Simulation summary

We ran PBEsol on AlIn3C2O2 (P3m1) and found that its density is 5.821 g/cm³, its mean distance to the nearest neighbour is 2.089 Å, its lattice constant a is 3.573 Å, its lattice constant c is 11.03 Å, its mean distance from In to its 4 nearest neighbours is 2.180 Å and its mean distance from Al to its 4 nearest neighbours is 2.073 Å. When a free-standing 2D crystal of ordered W0.5Mo0.5Se2 (#51) (2 layers) is calculated with rev-vdW-DF2 (remark: doubtful), the electron effective mass is 0.70 electron masses.